First-principles data

Q: What does r2SCAN give for the vacancy–Ga complex (V_{N}–Ga_{Al}) in wurtzite AlN (charge +3, atom: Al with 4 N at 1.83 to 2.20 Å and 3 Al at 2.64 Å, 2.6 Å from the defect)?
A: The ground-state partial charge on aluminum from Bader analysis is 2.39 e and the defect-induced change in the Bader charge on aluminum is -0.02 e.